First-principles data

Ni2Al3 (space group P-3m1), Cu migration by the vacancy mechanism, on Al's site, paired with a vacancy of Al by PBEsol on r2SCAN geometries (remark: not checked against measurements; activation energies built on it missed their lab check) -> activation energy for migration within the (001) plane 1.32 eV, E_m (3D), upper bound 1.42 eV, energy of the highest solute–vacancy exchange transition state above the lowest-energy solute–vacancy pair 1.33 eV
zinc blende GeSi, substitutional potassium on the germanium site by DD-RSH-CAM -> minimum K–Si interatomic distance in charge state 0 2.79 Å, off-center displacement of K (charge state 0) 1.37 Å
the reaction HI* → H* + I* on Si-terminated tetragonal MoSi2(112) precovered with 6.5 I per nm², 1.24 nm² cell by r2SCAN+rVV10//rev-vdW-DF2 (remark: the same calculation in rev-vdW-DF2 missed its lab check on clean surfaces' barriers; the surface itself rearranges; the layer has a lower arrangement that the search missed) -> activation barrier relative to the adsorbed reactant 0.42 eV
α-cristobalite SiO2(101) surface with 4.9 single silanol groups per nm², band of the O-H stretch of hydrogen-bonded OH bonded to Hf and Si (one mode per cell) at the reacting site before the step O-HfCl3* + MeOH → O-HfCl2(OMe)* + HCl (earlier: HfCl4 binds at O-H and loses Cl as HCl), slab model with a cell area of 1.6 nm² by PBEsol (remark: not checked against measurements; rough, from few k-points) -> IR intensity per cell summed over both in-plane directions 920 km/mol
clean InP(110), reaction PH2C(CH3)3(g) → PHC(CH3)3* + H* (dissociative adsorption; PHC(CH3)3 goes to the In atom and H to the P atom) at two top atoms that face each other across a trough (bare In and bare P), 1.47 nm² cell by r2SCAN+rVV10 (remark: charges from the smooth valence density) -> q_Bader(reacting In) at the TS 0.88 e, q_Bader(reacting H) at the TS 0.01 e
hydroxylated wurtzite ZnO(0001) with a bridging OH density of 5.6 × 10¹⁴ cm⁻², O atom (bonded to H and C, and to Zn of the surface; accepting an H bond from O, donating an H bond to O) of intact adsorbed acetylacetone (enol), adsorbed at an areal density of 0.92/nm² by r2SCAN on r2SCAN+rVV10 geometries (remark: the slab has an unscreened polarization field; at best metastable, as a reacted form is lower; a bond of the surface opens) -> ground-state q_Bader(O) -1.22 e, final-state Bader charge of O, including the core-hole charge -0.77 e, ΔN_Bader of the adsorbate (core-hole state minus ground state, overestimates charge transfer) 0.28
adsorbate-free (111) surface of CoSi2 with Si/Co/Si as its top three atomic layers, surface Si atom (bonded to 4 Co and 3 Si, and to Hf of the adsorbate; 1.5 Å below the adsorbate-free surface's top heavy atom) beside reacted HfI4 (split into HfI3 (on Co and Si) and I (on Co and Si)), adsorbed at an areal density of 0.91/nm² by RPBE ΔSCF on r2SCAN+rVV10 geometries (remark: its lab check passed, but had no case like this; other products may be lower) -> Si 2p3/2 binding energy (referenced to the Fermi level, calibrated to one measured line) 99.42 eV, Si 2p3/2 CLS relative to the substrate component -0.08 eV
a-InZnO (In:Zn = 1:5), O atom (bonded to 1 In and 3 Zn; 2.97 Å from the defect) at two interstitial H from a split H2 (charge 0; as one H on metal and a hydroxyl; the metals nearest to either H are Zn at 1.7 Å, Zn at 1.7 Å, Zn at 2.3 Å, Zn at 2.4 Å and Zn at 2.6 Å) by LAK on r2SCAN geometries (remark: such values missed their lab check; a learned potential made the glass) -> oxygen-17 quadrupolar coupling C_Q -2.21 MHz